Computed values

monoclinic HfO2 (space group P21/c), Ba on Hf's site, net spin 1 μB at charge +1 and 0 μB at charge 0 by DD-r2SCAN (remark: such values missed their lab check) → vertical emission energy if radiative (electron capture at charge +1) 3.94 eV
β-Si₃N₄ (space group P6₃/m, no. 176), vacancy–silicon defect pair (V_N–Si_N), on the N site with 3 Si neighbours at a mean 1.73 Å and the N site with 3 Si neighbours at a mean 1.74 Å, net spin 0 μB at charge +2 and 1 μB at charge +1, in a metastable form at charge +2 by HSE (remark: such energies were too low in their lab check) → vertical emission energy if radiative (electron capture at charge +2) 3.20 eV, vertical photoionization energy (electron release from charge +1) 5.32 eV, vertical emission energy if radiative (hole capture at charge +1) 0.44 eV, vertical photoionization energy (hole release from charge +2) 2.57 eV
beta-Ga₂O₃, arsenic incorporated on the oxygen sublattice (As_O), on the O site with 3 Ga neighbours at a mean 1.91 Å, net spin 1 μB at charge 0 and 0 μB at charge -1 by DD-r2SCAN (remark: one charge is never the lowest (negative U); such values missed their lab check) → vertical emission energy if radiative (electron capture at charge 0) 0.69 eV, vertical photoionization energy (electron release from charge -1) 2.98 eV
Si₂N₂O (space group Cmc2₁, no. 36), silicon vacancy (V_Si), net spin 1 μB at charge -3 and 0 μB at charge -4 by HISS (remark: an unsure charge correction; such values missed their lab check) → vertical emission energy if radiative (electron capture at charge -3) 1.27 eV, vertical photoionization energy (electron release from charge -4) 3.44 eV, vertical emission energy if radiative (hole capture at charge -4) 3.99 eV, vertical photoionization energy (hole release from charge -3) 6.16 eV
alpha-GaN, silicon–cadmium defect pair (Si_Ga–Cd_Ga), net spin 1 μB at charge +1 and 0 μB at charge 0 by DD-r2SCAN (remark: such values missed their lab check) → vertical emission energy if radiative (electron capture at charge +1) 2.80 eV, vertical photoionization energy (hole release from charge +1) 0.89 eV
4H-SiC, scandium incorporated on the silicon sublattice (Sc_Si), on the quasi-cubic site of Si, net spin 1 μB at charge 0 and 0 μB at charge -1 by r²SCAN (remark: such energies were too low in their lab check) → vertical emission energy if radiative (electron capture at charge 0) 2.07 eV, vertical photoionization energy (electron release from charge -1) 2.54 eV, vertical emission energy if radiative (hole capture at charge -1) 0.06 eV, vertical photoionization energy (hole release from charge 0) 0.53 eV
HfZrO₄ (space group Pc, no. 7), hydrogen interstitial (Hᵢ), net spin 0 μB at charge +1 and 1 μB at charge 0 by HISS (remark: one charge is never the lowest (negative U); the host also self-traps holes; such values missed their lab check) → vertical emission energy if radiative (hole capture at charge 0) 4.79 eV
A-La₂O₃, aluminum incorporated on the lanthanum sublattice (Al_La), net spin 0 μB at charge 0 and 1 μB at charge -1 by HISS (remark: depends on the cell's size; the host also self-traps holes; such values missed their lab check) → vertical emission energy if radiative (hole capture at charge -1) 4.36 eV